Simulation summary

gaseous Cu(acac)(OH2)⁺, doublet, cation of: (acetylacetonato)(aqua)copper by ωB97X-D3(BJ) (remark: a structure keeps a stray imaginary mode) -> Hirshfeld charge on the Cu atom 0.75 e, Hirshfeld charge on the acetylacetonato ligand 0.00 e, Hirshfeld charge on the aqua ligand 0.25 e, Hirshfeld spin population on the Cu atom 0.63, Hirshfeld spin population on the acetylacetonato ligand 0.35, Hirshfeld spin population on the aqua ligand 0.02
gaseous CuF(vtms), name: fluoro(vinyltrimethylsilane)copper by ωB97X-D3(BJ) -> Hirshfeld charge on the Cu atom 0.41 e, Hirshfeld charge on the F atom -0.48 e, Hirshfeld charge on the vinyltrimethylsilane ligand 0.07 e
gaseous CuO2, name: copper dioxide by ωB97X-D3(BJ) (remark: a ground state's spin is unsure) -> Hirshfeld charge on the Cu atom 0.57 e, Hirshfeld charge on each O atom -0.28 e, Hirshfeld spin population on the Cu atom 0.60, Hirshfeld spin population on each O atom 1.2
gaseous CuCl(CO), name: carbonylchlorocopper by ωB97X-D3(BJ) -> Hirshfeld charge on the Cu atom 0.38 e, Hirshfeld charge on the Cl atom -0.43 e, Hirshfeld charge on the carbonyl ligand 0.05 e
gaseous Cu(C2H4), name: (ethylene)copper by ωB97X-D3(BJ) -> Hirshfeld charge on the Cu atom -0.05 e, Hirshfeld charge on the ethylene ligand 0.05 e, Hirshfeld spin population on the Cu atom 0.89, Hirshfeld spin population on the ethylene ligand 0.11
gaseous CuCp(SMe2)⁺, doublet, cation of: (cyclopentadienyl)(dimethyl sulfide)copper by ωB97X-D3(BJ) -> Hirshfeld charge on the Cu atom 0.45 e, Hirshfeld charge on the cyclopentadienyl ligand 0.21 e, Hirshfeld charge on the dimethyl sulfide ligand 0.34 e, Hirshfeld spin population on the Cu atom 0.27, Hirshfeld spin population on the cyclopentadienyl ligand 0.70, Hirshfeld spin population on the dimethyl sulfide ligand 0.03
gaseous CuCl(NH2)⁻, singlet, anion of: amidochlorocopper by ωB97X-D3(BJ) -> Hirshfeld charge on the Cu atom 0.10 e, Hirshfeld charge on the Cl atom -0.58 e, Hirshfeld charge on the amido ligand -0.51 e
gaseous Cu(PF3)⁺, singlet, cation of: (trifluorophosphine)copper by ωB97X-D3(BJ) -> Hirshfeld charge on the Cu atom 0.67 e, Hirshfeld charge on the trifluorophosphine ligand 0.34 e